Simulation summary

formula  system  functional  remark  result
rearranged form of fluorinated monoclinic HfO2(-111), with F, after replacing 4.6 O per nm² by 2 F each  reaction O(surface) + F2(g) → 2 F(surface) + 1/2 O2(g), 1.31 nm² cell  rev-vdW-DF2//r²SCAN+rVV10  not checked against measurements; a rebuilt layer, which a real surface needn't reach  coverage-averaged reaction energy, 0 → this coverage -4.17 eV
F-adsorbed Cu(110) (θ = 16.7 F/nm², initially adsorbate-free surface)  reaction F(g) → F(surface), simulation cell with a 0.72 nm² cross-section parallel to the surface  rev-vdW-DF2//r²SCAN+rVV10  r2SCAN+rVV10 missed its lab check; a rebuilt layer, which a real surface needn't reach  coverage-averaged reaction energy, 0 → this coverage -3.82 eV
Cl-terminated Si(111) (one Cl per top Si atom) with 10.4 Cl per nm² additionally adsorbed  reaction 1/2 Cl2(g) → Cl(surface), simulation cell with a 1.15 nm² cross-section parallel to the surface  RPBE//r²SCAN+rVV10  r2SCAN+rVV10 missed its lab check on metals; a rebuilt layer, which a real surface needn't reach  coverage-averaged reaction energy, 0 → this coverage -1.22 eV; mean ΔE_rxn from 6.9 nm⁻² up to this coverage -1.89 eV
alpha-Al2O3 (0001) bearing 15.3 bridging OH per nm², with 5.1 OH per nm² replaced by Cl  reaction OH(surface) + 1/2 Cl2(g) → Cl(surface) + 1/2 O2(g) + 1/2 H2(g), simulation cell with a 1.37 nm² cross-section parallel to the surface  HSE06//r²SCAN+rVV10  not checked against measurements; a rebuilt layer, which a real surface needn't reach  coverage-averaged reaction energy, 0 → this coverage 1.88 eV
O-adsorbed Al(100) (θ = 12.6 O/nm², initially adsorbate-free surface)  reaction H2O(g) → O(surface) + H2(g), simulation cell with a 1.27 nm² cross-section parallel to the surface  RPBE//r²SCAN+rVV10  r2SCAN+rVV10 missed its lab check; a rebuilt layer, which a real surface needn't reach  coverage-averaged reaction energy, 0 → this coverage -1.92 eV